Computed values

At the r2SCAN level, the (110) surface of L12 LaSn3 (Pm-3m) (ending in half a plane of Sn over LaSn) shows an outer atoms move out from slab middle (Sn) of -0.21 Å.

At the r2SCAN level, the (010) surface plane of monoclinic ordered Mg0.5Hg0.5S (No. 8) (outermost layer MgHgS2, subsurface MgHgS2) shows an outer atoms move out from slab middle (Mg) of -0.45 Å.

According to r2SCAN, the (110) surface plane of wurtzite-derived Mg2N3P (outermost layer N, subsurface MgPN) has an outer atoms move out from slab middle (N) of -0.10 Å.

At the r2SCAN level, the (010) surface plane of triclinic CsKMo3O10 (No. 2) (outermost layer K, subsurface O) shows an outer atoms move out from slab middle (K) of -0.25 Å.

According to r2SCAN+rVV10, the (100) surface plane of monoclinic Ba2BrP7 (No. 11) (outermost layer Br, subsurface Ba and 2 P) has an outer atoms move out from slab middle (Br) of -0.20 Å.

According to r2SCAN, the (111) surface plane of cubic ordered Sr0.25Ca0.75F2 (No. 221) (outermost layer 4 F, subsurface SrCa3) has an outer atoms move out from slab middle (F) of -0.01 Å.

At the r2SCAN level, the (111) surface plane of orthorhombic MnSbSn (No. 69) (outermost layer Sn, subsurface Mn) shows an outer atoms move out from slab middle (Sn) of -0.17 Å.

At the r2SCAN level, the (100) surface plane of foordite (tin niobate) (outermost layer a half-occupied layer of Sn, subsurface O) shows an outer atoms move out from slab middle (Sn) of -0.47 Å.

According to r2SCAN, the (110) surface plane of cubic GaNiTa (No. 216) (outermost layer GaNiTa, subsurface GaNiTa) has an outer atoms move out from slab middle (Ta) of -0.05 Å, an outer atoms move out from slab middle (Ni) of -0.07 Å and an outer atoms move out from slab middle (Ga) of -0.04 Å.

At the r2SCAN level, the (010) surface of Ca2MgWO6 (P21/c) (ending in O over O) shows an outer atoms move out from slab middle (O) of -0.09 Å.

According to r2SCAN+rVV10, the (11-1) surface plane of monoclinic C4H8Cl2NpO3 (No. 15) (outermost layer Cl (out of HCl), subsurface H, H (out of HCl) and H) has an outer atoms move out from slab middle (Cl) of -0.63 Å.

According to r2SCAN, the (001) surface of IrAl4Ge (I41/amd) (ending in half a plane of Al over IrGe) has an outer atoms move out from slab middle (Al) of -0.38 Å.

At the r2SCAN+rVV10 level, the (10-1) surface plane of monoclinic GeKNdS4 (No. 4) (outermost layer Nd, subsurface S) shows an outer atoms move out from slab middle (Nd) of -0.42 Å.

According to r2SCAN, the (010) surface plane of orthorhombic AlCTi3 (No. 63) (outermost layer a half-occupied layer of Al, subsurface 2 Ti) has an outer atoms move out from slab middle (Al) of -0.11 Å.

At the r2SCAN+rVV10 level, the (130) surface plane of orthorhombic ordered Rb0.5Li0.5Br (No. 63) (outermost layer Li, subsurface Rb) shows an outer atoms move out from slab middle (Li) of -0.57 Å.

At the r2SCAN level, the (10-1) surface of AgMn(PO4)2 (C2/m) (ending in O over O and 2 O) shows an outer atoms move out from slab middle (O) of -0.30 Å.